Calculated properties

## a-InGaZnO4 (low density, 5.24 g/cc), O atom (bonded to 2 Ga and 1 Zn; 3.16 Å from the defect) at interstitial H (charge -1; as H on metal; nearest metals Zn at 1.7 Å, Zn at 1.8 Å, In at 3.1 Å, In at 3.4 Å and Zn at 3.7 Å)
LAK on r2SCAN geometries results
remark: such values missed their lab check; a learned potential made the glass; the structure isn't a minimum in HSE06; usually not the lowest form at this charge; includes a lasting rearrangement of the glass
quadrupole coupling C_Q of ¹⁷O: 4.58 MHz